Simulation summary

When interstitial Ir in alpha-quartz SiO2 (space group P3221) (charge +1, spin 1, about C2 symmetry) is calculated with r²SCAN on HSE06 geometries, the integrated spin density summed over all Ir sites is 1.67 electrons, the integrated spin density summed over all O sites is 0.33 electrons and the integrated spin density summed over all Si sites is 0.00 electrons.